Simulation summary

Zr2Cu2Zn15 in #166
functional: DFT-r2SCAN
r2SCAN London penetration depth λL in the clean limit, including any SOC correction: 57 nm
coherence length ξ of the defect-free superconductor from r2SCAN, with any correction for spin-orbit interaction: 4554 nm
λep⟨(ħω)²⟩ in r²SCAN, including any correction for spin–orbit coupling: 87 meV²
logarithmic average phonon frequency ω_log in r2SCAN, including any spin-orbit correction: 13.1 meV

kesterite Ag2ZnSiSe4, (001) surface
functional: DFT-r2SCAN
remark: may be polar
specific surface energy: 0.50 J/m²

Cs5Bi2Sb2 in #12
functional: r²SCAN+rVV10
shear modulus: 7 GPa
Young modulus: 18 GPa

ferroelectric LiNbO3, temperature: 300
functional: DFT-HSE06
HSE06 BTE lattice thermal conductivity κL in the best-conducting direction at 300 K: 4.95 W/mK
orientation-averaged phonon thermal conductivity at 300 K excluding phonon-isotope scattering (BTE with the HSE06 hybrid functional): 4.04 W/mK
4ph share of the total scattering rate of heat-carrying phonons at 300 K (HSE06 phonon BTE): 8.0 %
Λ50 at 300 K (phonon BTE, HSE06): 10.6 nm
κ_lat (a axis, 300 K, HSE06 BTE): 3.57 W/mK
bb component of the lattice thermal conductivity tensor at 300 K (BTE with HSE06 force constants): 3.57 W/mK
measured: thermal conductivity 4.5 W/(m K) (single crystal, in the basal plane, 300 K)

Ni21Ga2B6 in #225
functional: r²SCAN, with independent particles
extinction coefficient k of the film at 193 nm: 1.97
n (film, λ = 193 nm): 1.49
thickness giving an optical density (OD) of 3 at a wavelength of 193 nm: 55 nm

Ba2SnS3F2 in #62
functional: Boltzmann equation in r²SCAN
relative coherence contribution to the lattice thermal conductivity at 300 K (BTE, r2SCAN): 7.02 %
r2SCAN anisotropy ratio (max/min) of the lattice thermal conductivity κL at 300 K: 1.52
smallest principal value of the lattice thermal conductivity tensor at 300 K calculated with the r²SCAN functional: 1.98 W/mK
average frequency-normalised phonon broadening at 300 K at the r2SCAN level: 2.1 %
direction-averaged lattice contribution to the thermal conductivity at 300 K from Boltzmann transport theory at the r2SCAN level: 2.46 W/mK

AgV3O8 in #11
functional: G0W0 from r²SCAN, with spin-orbit coupling where it matters, at 300 K
hole DOS effective mass (G0W0): 12.10 m0

K2GeSe3 in #2, (210) surface
functional: r²SCAN+rVV10
specific surface energy: 0.25 J/m²

Y5N4 in #164
functional: DFT (LDA)
ρ: 5.78 g cm⁻³
energy relative to the most stable decomposition products: 21 meV/atom
density of states at the Fermi energy: 0.44 per eV per atom

Ba2Fe2O5 in #123
functional: r²SCAN+U
shear modulus: 59 GPa
Young modulus: 153 GPa

B2 ZrRu in Pm-3m, spin-orbit: if heavy
functional: DFT-r2SCAN
electrical resistivity due to phonon scattering at 300 K along the least resistive direction: 6.18 uOhm cm
ρ_max/ρ_min over crystal directions: 1.00
phonon-limited resistivity at 77 K from the Ziman formula (r2SCAN, including any spin-orbit correction): 0.77 uOhm cm
d ln ρe-ph/dT at T = 300 K (r2SCAN, SOC-corrected where applicable): 0.373 % per K
r2SCAN Drude scattering time τ of electrons at 300 K, including any SOC correction: 34.5 fs
plasma frequency (r2SCAN, with any SOC correction): 4.79 eV

BeAu2SiTe4 in #82
functional: r²SCAN+rVV10
shear modulus: 24 GPa
Young modulus: 65 GPa

IrSbTe in #198
functional: r²SCAN+D4, without spin-orbit coupling, averaged at 300 K
direction-averaged hole mass: 0.32 m0

Zr2PtSi2 in #12
functional: DFT-r2SCAN
V/N: 17.1 A^3/atom

Ca10InNb5O24 in #1
functional: G0W0 from r²SCAN
remark: or more
maximum eigenvalue of the G0W0 electron effective mass tensor: 50 m0

CoNiAs2 in P-3m1
functional: DFT-r2SCAN
heat of formation: -0.23 eV per atom